First-principles data

compound	symmetry	case	method	remark	result
adlayer of atomic Al on Al/Cu-terminated η2-CuAl(001) (axes b < c < a)	-	A = 1.23 nm²	r2SCAN+rVV10//rev-vdW-DF2	not checked against measurements	average formation energy per adsorbate with respect to solid Al, 12.2 adsorbates/nm² 0.02 eV; average formation energy per adsorbate with respect to solid Al, 14.6 adsorbates/nm² 0.04 eV; average formation energy per adsorbate with respect to solid Al, 17.0 adsorbates/nm² 0.06 eV
InSb (F-43m) with Se on 3.12% of the Sb sites (4.5×10²⁰ cm⁻³)	-	periodic array of neutral dopants, at the undoped r2SCAN+rVV10 lattice, no spin-orbit coupling	r2SCAN	the same calculation in HSE06 missed its lab check; the doped cell's gap is inverted	computed bandgap shift upon doping, measured between the host-like band edges -0.106 eV
F-43m BAs with [Mg_B] = 1.1×10²¹ cm⁻³ (3.12% of B sites)	-	periodically doped with neutral impurities, r2SCAN cell parameters from before doping, excluding SOC	r2SCAN	not checked against measurements	Fermi-surface spectral weight of the unfolded band 64 %; Mg character of the band at the Fermi surface 2.7 %; projected weight of the undoped band on the atom to be replaced, at the Fermi surface 1.4 %
amorphous oxide with a metal composition of In:Ga:Zn = 3:2:1	-	Zn atom (bonded to 4 O; to 5 O without the defect; 3.10 Å from the defect) at an O vacancy with one H 2.4 Å away (charge -1; as H on metal; the missing O was bonded to 1 In, 1 Ga and 2 Zn; the metals nearest to the vacant site are In at 1.7 Å, In at 1.9 Å, Ga at 2.5 Å, In at 2.5 Å and In at 3.4 Å)	r2SCAN	not checked against measurements; a learned potential made the glass; it may ionize in a larger cell; metals trap two of the electrons, and in HSE06 such forms are almost never as stable as charge +1; without the cell's charged background, about 0.2 eV higher per unit of positive charge; with the core hole its sign may differ	Zn 1s BE shift (initial state only) vs. mean Zn BE of the defect-free film -0.23 eV; initial-state ΔBE(Zn 1s) vs. the same atom without the defect -0.14 eV
the reaction CH3CH2OH* → CH3CH2O* + H* on Mo(110) precovered with 1.7 PhEt per nm²	-	1.75 nm² cell, PhEt: ethylbenzene	harmonic transition-state theory on RPBE//rev-vdW-DF2	the search may have missed a lower arrangement of the layer	log10 k<sub>b</sub> (s⁻¹ per site, unit coverages) at 300 °C -0.8
the reaction Rh(MeCp)(chd)* → Rh(cyclo[CH2CHCHCHCHCH])(MeCp)* + H* on Rh(100)	-	chd: 1,3-cyclohexadiene	r2SCAN+rVV10//rev-vdW-DF2	this method puts whole depositions too far uphill; an adsorbed state has a lower form, perhaps behind a barrier; a bond is so stretched that an adsorbate may be little more than its pieces	energy change of the surface reaction, each species adsorbed on its own -3.41 eV
HfO<sub>2</sub>:(Al,P) in the polar Pca2₁ phase, on 3.12% and 3.12% of cation sites respectively	-	cell relaxed to zero stress, single Hf<sub>30</sub>AlPO<sub>64</sub> SQS, all units switched together through Pbcm, oxygen penetrating the cation planes	r2SCAN+rVV10	a more distorted form of the stress-free polar phase is lower	average anion displacement relative to the cations 0.775 Å; path-averaged Z* per anion -2.06 e
α-cristobalite SiO<sub>2</sub> (101) with silanol number α<sub>OH</sub> = 4.9 nm⁻² (single silanols)	-	Zr atom (in C6H17N3Zr; bonded to 3 N, and to 2 O of the surface) of the adsorbed product of the step O-Zr(NMe2)3* + H → O-Zr(NMe2)2(NMeCH2)* + H2 (earlier: Zr(NMe2)4 binds at O-H and loses NMe2 as HNMe2), at a coverage of 0.61/nm²	r2SCAN ΔSCF on r2SCAN+rVV10 geometries	its lab check passed, but had no case like this; its calibration, in a metal, may not carry over; the product may have lower forms; less sure for a transition metal in a compound	Zr 3d5/2 binding energy (referenced to the vacuum level of the adsorbate-free surface, calibrated to one measured line) 185.69 eV
gaseous As(CF3)	-	name: (trifluoromethyl)arsenic	binary-encounter-Bethe (BEB) theory on G0W0 levels//ωB97X-D3(BJ)	not checked against measurements	electron-impact TICS at 100 eV 8.47 Å²; electron-impact TICS at 200 eV 7.29 Å²; electron-impact TICS at 500 eV 4.61 Å²; electron-impact TICS at 1000 eV 2.88 Å²
the reaction NiCp(NO)* → Ni(Cp)* + NO* on Si-terminated NiSi2(111) precovered with 15.6 Ni per nm²	-	1.15 nm² cell	rev-vdW-DF2	this method missed its lab check on clean surfaces' barriers; it binds differently on the clean surface	coverage-induced shift of the transition-state energy from its clean-surface value, both relative to the gas phase -0.54 eV
B1 MgO	-	fluorine-boron pair (F<sub>O</sub>–B<sub>Mg</sub>), charge +2, Cs symmetry, local vibrational mode: the 4th highest of 4	r2SCAN	-	proportion of the vibrational mode's kinetic energy localised on the boron of the defect 0.58; squared amplitude of the normalised mass-weighted eigenvector on one O atom at a distance of 1.40 Å from the defect B 0.08; kinetic energy distribution (KED) fraction for the more strongly contributing of 2 O atoms located 1.41 Å from the defect B 0.08; fraction of the mode's kinetic energy on an O atom 1.41 Å from the defect's B (smaller fraction of 2 such atoms) 0.08; tilt of the defect B atom's oscillation direction away from ⟨111⟩ 2 °
WC	P-6m2	Cl trapped at a vacancy of W, Cl next to 5 W and 5 C, host C displaced off the lattice sites	r2SCAN	-	QTAIM atomic charge q(Cl) -0.73 e; QTAIM atomic basin volume of Cl 13.8 Å3
clean GaAs(110)	-	reaction H2S(g) → SH* + H* (dissociative adsorption; SH goes to the Ga atom and H to the As atom) at two bonded surface atoms (bare Ga and bare As), 1.35 nm² cell	r2SCAN+rVV10	-	Bader charge of the reacting As atom at the transition state -0.61 e; Bader charge of the reacting Ga atom at the transition state 0.84 e; Bader charge of the reacting S atom at the transition state -0.34 e; Bader charge of the reacting H atom at the transition state 0.08 e
perovskite BaTiO<sub>3</sub> with 1 Ga substituting for Ti and 1 H interstitial per 8 formula units	-	most favorable arrangement found, cell and ions relaxed, space group P1, referred to pseudo-cubic axes a ≤ b ≤ c	PBEsol	not checked against measurements; includes local shifts around the defects	average a-axis polar displacement of titanium atoms 0.008 Å; average b-axis polar displacement of titanium atoms 0.102 Å; mean polar displacement Δ_Ti along c 0.131 Å
amorphous gallium-zinc oxide (2:1 Ga:Zn)	-	O atom (bonded to 3 Ga; 2.95 Å from the defect) at interstitial H (charge +1; as a hydroxyl; nearest metals Zn at 2.3 Å, Ga at 2.4 Å, Ga at 2.9 Å, Zn at 3.0 Å and Ga at 3.1 Å)	LAK on r2SCAN geometries	such values missed their lab check; a learned potential made the glass; includes a lasting rearrangement of the glass	C_Q(¹⁷O) 5.90 MHz
Si(100)-(2×1), with one H on each dimer atom	-	reaction Si-H* + SiH(NMe2)3 → Si-NMe2* + SiH2(NMe2)2 (ligand's swap with surface hydrogen), 1.18 nm² cell	HSE06-D3(BJ)//r2SCAN+rVV10	not checked against measurements	pre-reaction adsorption energy (negative = energetically favorable) -0.67 eV; reaction energy from separated reactants to separated products 0.08 eV; energy of the adsorbed products relative to the separated reactants, prior to desorption -0.35 eV; E<sub>des</sub> of the gas-phase product 0.42 eV
AlH3(N(CH3)3) adsorbed on Al-terminated Al3Ti(110) precovered with 3.6 N(CH3)2 per nm²	-	A = 1.4 nm²	r2SCAN+rVV10//rev-vdW-DF2	the same calculation in rev-vdW-DF2 missed its lab check on clean surfaces; an adsorbed state may be short-lived; it may split as it lands; it binds differently on the clean surface	adsorption energy relative to that on the clean surface (positive = destabilized) 1.14 eV
gaseous PH(NH2)	-	name: amidohydridophosphorus	G0W0@ωB97X-D3(BJ)//ωB97X-D3(BJ)	not checked against measurements; a structure keeps a stray imaginary mode	IE of occupied level 1, numbered from the top with degenerate levels merged 7.5 eV; IE of occupied level 2, numbered from the top with degenerate levels merged 10.6 eV; IE of occupied level 3, numbered from the top with degenerate levels merged 11.0 eV; IE of occupied level 4, numbered from the top with degenerate levels merged 11.1 eV; IE of occupied level 5, numbered from the top with degenerate levels merged 12.2 eV; IE of occupied level 6, numbered from the top with degenerate levels merged 14.4 eV
breaking of the Ti-O bond in a cluster model of TiO<sub>2</sub>, Ti(OH)<sub>2</sub>F-OTi(OH)<sub>3</sub>, on reaction with HCl in the aqueous phase	-	microsolvated by 3 additional waters, etchant at 1 mol L⁻¹ with its components already associated, alternative to the lowest-energy path found, new group first adds to the metal	PBE0-D3(BJ)/SMD//B3LYP-D4	this method missed its lab check; the metal has fewer neighbors than in many solids, so may react far more easily than its film; the metal may hold too few waters; ωB97M-V's barriers on metals are below measured ones; forms with a further bridge, which can be much lower, were left out	overall free-energy barrier ΔG‡ (25 °C, largest climb from the reactants or any earlier minimum) 50.1 kJ/mol
H<sub>3</sub>PO<sub>4</sub>-assisted attack of water on Si(OH)<sub>3</sub>-OSn(OH)<sub>3</sub> (a cluster representing tin silicate) that breaks the Si–O bond in aqueous solution	-	1 M etchant, 3 more waters treated explicitly, associative channel	ωB97M-V/SMD//B3LYP-D4	this method missed its lab check; the metal has fewer neighbors than in many solids, so may react far more easily than its film; the metal may hold too few waters; forms with a further bridge, which can be much lower, were left out	gas-phase electronic component of the free-energy barrier at 25 °C 114.7 kJ/mol; continuum solvation contribution to the Gibbs energy of activation at 25 °C -61.7 kJ/mol; ΔZPVE term in ΔG‡ (25 °C) 10.8 kJ/mol; entropic contribution (−TΔS‡) to the Gibbs free energy of activation at 25 °C 8.5 kJ/mol
bare Si<sub>0.5</sub>Ge<sub>0.5</sub>(001)-2×1	-	band of the wag of BH2 bonded to Si (one mode per cell) at the reacting site after the step BH3(g) → BH2* + H* (at the two atoms of one dimer (bare Si and bare Si)), simulation cell of 2.5 nm²	rev-vdW-DF2	the product may have lower forms	ω<sub>harm</sub> 818 cm⁻¹
amorphous oxide with a metal composition of In:Ga:Zn = 10:1:1	-	O atom (bonded to 2 In and 1 Zn; to 3 In and 1 Zn without the defect; 3.90 Å from the defect) at an O vacancy holding one H (charge +1; as H on metal; the missing O was bonded to 3 In and 1 Zn; nearest metals In at 2.2 Å, In at 2.3 Å, Zn at 2.7 Å, In at 2.7 Å and Zn at 3.6 Å)	LAK on r2SCAN geometries	such values missed their lab check; a learned potential made the glass	C_Q(¹⁷O) 3.53 MHz
amorphous oxide with a metal composition of In:Ga:Zn = 5:1:6	-	H atom (neighbours Zn at 1.59 Å (which has 3 O), Zn at 1.68 Å (4 O); nearest O at 2.30 and 2.51 Å) at an O vacancy with one H 2.5 Å away (charge -1; as H on metal; the missing O was bonded to 2 In and 2 Zn; the metals nearest to the vacant site are In at 1.6 Å, In at 1.9 Å, In at 2.5 Å, Zn at 2.5 Å and Zn at 2.8 Å)	r2SCAN	such values missed their lab check, which had only other elements; a learned potential made the glass; it may ionize in a larger cell; metals trap two of the electrons, and in HSE06 such forms are almost never as stable as charge +1; includes a lasting rearrangement of the glass	nuclear quadrupole coupling constant C_Q of ²H 0.070 MHz; electric field gradient asymmetry parameter 0.41
H-substituted tetragonal MoSi<sub>2</sub>(110) (one Mo site, 0.1 Å below the Mo/Si-terminated surface)	-	H at the vacancy edge, cost of creating the vacancy included	rev-vdW-DF2	-	H height above the topmost atoms of the clean surface 1.24 Å; off-site displacement of H 2.10 Å; d<sub>min</sub>(H–Si) 1.52 Å; AIM atomic charge q_H -0.59 e; largest host-lattice atomic displacement u<sub>max</sub> 0.25 Å
bare anatase TiO2(101)	-	ordered monolayer of the phosphonic acid C7H9O3P (R-PO(OH)2 → RPO3H* + H*, R = benzyl, H* on a surface anion), 2.58 molecules per nm², 1 per cell	optB88-vdW on rev-vdW-DF2 geometries	not checked against measurements; protons moved, so the layer isn't quite the equation's product	energy of reaction per attached molecule starting from the unfunctionalised substrate and the gas (negative if downhill) -2.88 eV
BH<sub>3</sub> on B-precovered Ru(0001) (23.6 B/nm²)	-	A = 1.02 nm²	optB88-vdW//rev-vdW-DF2	the same calculation in rev-vdW-DF2 missed its lab check on clean surfaces; the surface itself rearranges; the layer rearranges into a lower form than its reference; the search may have missed a lower arrangement of the layer	adsorption energy (negative values indicate binding) -1.81 eV; adsorption energy relative to that on the clean surface (positive = destabilized) 0.95 eV
OH-bearing a-Ta<sub>2</sub>O<sub>5</sub> + 3.1 HCl(ads)/nm² in a rearranged geometry	-	cell area 1.27 nm²	r2SCAN+rVV10	one patch of a glass that a learned potential made; the starting surface has a lower form	mean Bader charge before modification of surface O bonded to 1 H of the added atoms -1.19 e; q_O from Bader analysis, averaged over surface O with 1 bonded added H, after modification -1.25 e; starting mean length of the surviving O–Ta back bonds at surface O to which 1 added H will be bonded 1.948 Å; mean O–Ta back-bond length after modification, intact back bonds of surface O bonded to 1 added H 2.103 Å
subsurface interstitial O under the TiN(100) surface	-	1.4 O atoms/nm², most stable site 2.15 to 4.3 Å deep	BEEF-vdW on rescaled rev-vdW-DF2 geometries	the same calculation in rev-vdW-DF2 missed its lab check on pure metals	absorption energy (μ_O = E(H<sub>2</sub>O) − E(H<sub>2</sub>), gas-phase references, exothermic negative) 4.13 eV; energy relative to the O adatom 4.78 eV
clean m-HfO<sub>2</sub>(-111)	-	ligand transfer O* + TaF5 → O-TaF4* + F*, which hands F to a top Hf atom (originally bonded to 6 O), cell area 1.31 nm²	RPBE//r2SCAN+rVV10	not checked against measurements	adsorption energy of the reactant in the initial state, negative when bound -1.80 eV; reaction energy referenced to the separated reactants -1.25 eV
defect-free fcc Cu	-	strained in tension perpendicular to (513) at 0 K, lateral lattice vectors frozen, shear not allowed, minimal cell and hence no slip, tensile stress > 0	PBEsol	-	normal stress under 0% tensile strain 0.0 GPa; normal stress under 3% tensile strain 6.4 GPa; normal stress under 6% tensile strain 11.4 GPa; normal stress under 9% tensile strain 15.3 GPa; normal stress under 12% tensile strain 18.2 GPa; normal stress under 15% tensile strain 20.0 GPa
the aqueous reaction CH3C(O)OOH + SiF3(SiH2SiH3) → CH3COOH + SiF3(OSiH2SiH3)	-	undissociated molecules at 1 mol/L in pure water, no explicit solvent	LC-ωPBE-D3(BJ)/SMD//B3LYP-D4	checked against only a few measurements	ΔG of reaction (25 °C) -519.2 kJ/mol
oxidation of the Ga–As bond in the GaAs cluster model Ga(OH)<sub>2</sub>(H<sub>2</sub>O)-AsH<sub>2</sub> by H<sub>2</sub>O<sub>2</sub> in aqueous solution	-	+3 explicit H2O, 1 M etchant, 1-step oxidation, alternative to the lowest route found	r2SCAN-D4/SMD//B3LYP-D4	this method missed its lab check; the metal has fewer neighbors than in many solids, so may react far more easily than its film; the metal may hold too few waters; ωB97M-V's barriers on metals are below measured ones	overall free-energy barrier ΔG‡ (25 °C, largest climb from the reactants or any earlier minimum) 61.1 kJ/mol